DFT results

| Crystal | Space group | Method | Remark | Energy of mixing from V2O3 and Ti2O3 in the R-3c structure [meV/atom] |
|---|---|---|---|---|
| TiV3O6 | R3 | PBEsol | doubtful | 7.484 |